{"compound": "tetragonal Hf2RuRh(110)", "space_group": "P4/mmm", "system": "9.1 Å slab", "method": "GGA-PBEsol", "computed band-gap energy [eV]": 0.00}
{"compound": "cubic TiIrZnGa(110)", "space_group": "F-43m", "system": "6.5 Å slab", "method": "r2SCAN+SOC", "computed band-gap energy [eV]": 0.00}
{"compound": "Ni5SnAs2", "system": "(001)-oriented film, film thickness ~11 Å, plane indexed on the ordered lattice", "method": "HSE", "computed band-gap energy [eV]": 0.00}
{"compound": "lead sesquioxide (Pb2O3)", "system": "(001)-oriented film, thickness ≈ 9 Å, Ge substituted for the outermost Pb", "method": "HISS", "computed band-gap energy [eV]": 0.55}
{"compound": "Zr2CuZn6", "system": "(0001)-oriented film, slab thickness of about 11 Å, indexed in the ordered cell, Zn atoms nearest the surface replaced with Mg", "method": "HSE", "computed band-gap energy [eV]": 0.00}
{"compound": "monoclinic Ag5Cu2(100)", "space_group": "C2/m", "system": "9.5 Å slab", "method": "HSE", "computed band-gap energy [eV]": 0.00}
{"compound": "tetragonal TaNb2O6(001)", "space_group": "P42/mnm", "system": "8.7 Å slab", "method": "GGA-PBEsol", "computed band-gap energy [eV]": 0.00}
{"compound": "cubic BaPbFeNbO6", "space_group": "F-43m", "method": "HSE", "computed band-gap energy [eV]": 2.77}
{"compound": "tetragonal Ga3Al2N2P3(100)", "space_group": "I-4m2", "system": "3.6 Å slab", "method": "HSE", "remark": "doubtful: the cells may differ in a second way, such as a distortion that only some of them made, so their differences needn't come from the stated change", "computed band-gap energy [eV]": 1.99}
{"compound": "Hf3TiS2Se6", "space_group": "C2", "system": "sheet, 1 layer", "method": "HSEsol", "computed band-gap energy [eV]": 0.91}
{"compound": "Y2RhSn", "space_group": "P21/m", "method": "optB88-vdW", "computed band-gap energy [eV]": 0.00}
{"compound": "Ti4AgZn", "system": "(110)-oriented film, thickness ≈ 8 Å, Au substituted for the outermost Ag", "method": "HSE", "computed band-gap energy [eV]": 0.00}
{"compound": "Ti4VAl", "space_group": "Amm2", "method": "r²SCAN", "computed band-gap energy [eV]": 0.00}
{"compound": "orthorhombic ScZr2P", "space_group": "Cmcm", "method": "HSE", "computed band-gap energy [eV]": 0.00}
{"compound": "PdPt2NiGe2", "space_group": "P3m1", "method": "HSE", "computed band-gap energy [eV]": 0.00}
{"compound": "YbSb2O4Cl", "space_group": "P4/mmm", "method": "GGA-PBEsol", "remark": "4f levels left out", "computed band-gap energy [eV]": 0.00}
{"compound": "trigonal Sc4TiMnNi6", "space_group": "P-3m1", "method": "GGA-PBEsol", "computed band-gap energy [eV]": 0.00}
{"compound": "tetragonal CaIrSn3", "space_group": "I4mm", "method": "r2SCAN+SOC", "computed band-gap energy [eV]": 0.00}
{"compound": "Pd6AuIn8", "space_group": "R-3", "method": "HSE", "computed band-gap energy [eV]": 0.00}
{"compound": "WMo2S4Te2", "space_group": "Cm", "system": "sheet, 2 layers", "method": "HISS+SOC", "computed band-gap energy [eV]": 1.73}
{"compound": "orthorhombic Th2Tl2Au2Se5S", "space_group": "Amm2", "method": "r²SCAN", "computed band-gap energy [eV]": 1.80}
{"compound": "ZrAg4", "system": "(001)-oriented film, thickness ≈ 14 Å, indexed as {110} in the underlying cubic cell, Cd substituted for the outermost Ag", "method": "HSE", "computed band-gap energy [eV]": 0.00}
{"compound": "monoclinic MnBiS2Br(100)", "space_group": "C2/m", "system": "6.2 Å slab", "method": "GGA-PBEsol", "remark": "not the ground state", "computed band-gap energy [eV]": 0.00}
{"compound": "Rb2ReCl6", "space_group": "Fm-3m", "method": "HSE", "remark": "not the ground state", "computed band-gap energy [eV]": 2.93}
{"compound": "double perovskite Ca2AlNbO6", "method": "vdW-DF3-opt2", "computed band-gap energy [eV]": 3.67}
{"compound": "monoclinic BeCu3Se2Te2", "space_group": "C2", "method": "PBEsol+DMFT", "computed band-gap energy [eV]": 0.00}
{"compound": "monoclinic Ni3Cu2Al", "space_group": "C2/m", "method": "HISS", "computed band-gap energy [eV]": 0.00}
{"compound": "tetragonal Cu2InAlS4", "space_group": "I-42m", "method": "GGA-PBEsol", "computed band-gap energy [eV]": 0.53}
{"compound": "tetragonal Au8Al(101)", "space_group": "I4/mmm", "system": "3.6 Å slab", "method": "HSEsol", "computed band-gap energy [eV]": 0.00}
{"compound": "rhombohedral magnesium zirconate (MgZrO3)", "space_group": "R-3", "method": "HSE", "computed band-gap energy [eV]": 6.31}
{"compound": "K4CuAgSbBi", "space_group": "Cm", "method": "GGA-PBEsol", "computed band-gap energy [eV]": 1.04}
{"compound": "trigonal Sr2Ni3(10-10)", "space_group": "P-3m1", "system": "3.5 Å slab", "method": "HSE", "computed band-gap energy [eV]": 0.00}